Simulation summary

Compound & Symmetry & Theory & Remark & Formation energy from the elements [eV/atom] \\
\hline
La$_{2}$PdCuZn$_{4}$ & Amm2 & vdW-DF2 & - & -0.50 \\
Pd$_{3}$AuSn$_{2}$ & P-3m1 & PET-OMat-S (machine-learned potential) & - & -0.41 \\
LiS$_{8}$ & P-1 & DFT-LDA & - & -0.26 \\
PtCu$_{2}$Al & F-43m & HSE06 hybrid DFT & - & -0.55 \\
K2NaTlI4 & P2/m & rVV10 & - & -1.48 \\
Na$_{2}$LiAu$_{3}$C$_{6}$ & R32 & PET-OMat-S+D3(BJ) (machine-learned potential) & - & 0.29 \\
Mo$_{2}$ZrN & Cmmm & MACE-MPA-0 (machine-learned potential) & - & -0.46 \\
CaAgYZn & P4mm & HSE06 hybrid DFT & doubtful: it includes the strain energy of another functional's geometry & -0.29 \\
CsKLi$_{2}$ZrSe$_{4}$ & P2 & DFT (PBEsol) & - & -1.29 \\
CdCN2 & R-3m & DFT-LDA & doubtful: it includes the strain energy of another functional's geometry & -0.09 \\
Ca6SeTe3S2 & C2 & r2SCAN meta-GGA & - & -2.12 \\
La$_{2}$Rh$_{4}$CuNiB$_{2}$ & I4/mmm & rev-vdW-DF2 & doubtful: it includes the strain energy of another functional's geometry & -0.53 \\